Simulation summary

PET-OMat-S (machine-learned potential) predicts that AlCeSn (space group I4$_1$md) has an energy of formation of -0.44 eV per atom.
When Cs4CrO4 (phase not stated) is measured, the formation enthalpy is -1.8293 eV/atom (298 K, calorimetry). PBE+U gives Cs4CrO4 (space group C2/c) an energy of formation of -1.79 eV per atom.